Calculated properties

According to PBEsol, a single Sb adatom on W(211) has a d_min(adatom–W) at the lowest-energy adsorption site of 2.79 Å, a vertical distance above the outermost atom of the clean surface, at the minimum-energy site of 1.45 Å, a Bader charge in the ground-state adsorption site of -0.35 e and an absolute value of the Hirshfeld-projected spin moment on the adatom, most stable site of 0.00 μB. At the r2SCAN+rVV10 level, a single W adatom on two layers of pseudomorphic W on Ta(110) (remark: the added element's arrangement is assumed) shows a nearest-neighbor W distance at the saddle point of the minimum-barrier hop of 2.39 Å, a zTS − z_top(clean) for the lowest-barrier hop of 1.84 Å, an atoms-in-molecules (AIM) charge at the saddle point of the minimum-barrier hop of -0.19 e and an absolute Hirshfeld spin moment of the adatom at the saddle point of the easiest hop of 0.00 μB. At the r2SCAN+rVV10 level, a single aluminum adatom on bare WC(0001) ending in W shows a nearest-neighbor W distance at the saddle point of the minimum-barrier hop of 2.59 Å, a zTS − z_top(clean) for the lowest-barrier hop of 2.11 Å, an atoms-in-molecules (AIM) charge at the saddle point of the minimum-barrier hop of 0.44 e and an absolute Hirshfeld spin moment of the adatom at the saddle point of the easiest hop of 0.29 μB.